Crystal & Space group & System & Functional & Remark & Result \\
\hline
CdAt3 & C2 & Te substituting for At (site 1 of 4), 1 in 24 & r2SCAN & - & theoretical largest gap near E$_F$ 0.916 eV; theoretical energy gap between occupied and unoccupied states 0.675 eV \\
bichromate of potash (K$_2$Cr$_2$O$_7$) & C2/c & - & HSE06 & - & theoretical largest gap near E$_F$ 4.398 eV; theoretical energy gap between occupied and unoccupied states 4.398 eV \\
Cs$_2$VBr$_6$ & Fm$\bar{3}$m & lead-for-vanadium substitution, 1 in 4 & WC & doubtful & theoretical largest gap near E$_F$ 0.487 eV \\
LuH$_2$Br & - & atomically thin sheet & HSE06 & - & theoretical largest gap near E$_F$ 2.459 eV; theoretical energy gap between occupied and unoccupied states 2.459 eV \\
ordered SnS$_{1.5}$Se$_{0.25}$Te$_{0.25}$ & Cm & - & MS-B86bl & - & theoretical largest gap near E$_F$ 0.564 eV; theoretical energy gap between occupied and unoccupied states 0.564 eV \\
CdZn$_2$S$_3$ & R3m & gallium-for-zinc substitution (site 1 of 2), 1 in 8 & HSE06 & - & theoretical largest gap near E$_F$ 1.895 eV; theoretical energy gap between occupied and unoccupied states 0.000 eV \\
LiCd$_2$AlSe$_4$ & I$\bar{4}$ & zinc-for-aluminum substitution, 1 in 5 & WC & - & theoretical largest gap near E$_F$ 1.486 eV; theoretical energy gap between occupied and unoccupied states 0.000 eV \\
PtNiC$_6$N$_6$ & Fm$\bar{3}$m & neutral vacant nitrogen site, 28-atom cell & HSE06 & - & theoretical largest gap near E$_F$ 2.528 eV; theoretical energy gap between occupied and unoccupied states 2.528 eV; net μ$_{spin}$ per cell 5 μB; largest atomic spin magnetic moment 1.713 μB \\